Simulation summary

## B2CoMnNi2 (space group Fmm2, orthorhombic)
MACE-MPA-0 (machine-learned potential) results
G_Hill: 106.5 GPa
Young's modulus (Voigt–Reuss–Hill average): 270.6 GPa
ν_H: 0.270
v_L (polycrystal): 6.533 km s⁻¹
v_t (polycrystal): 3.666 km s⁻¹
Debye characteristic temperature from elastic data: 587.6 K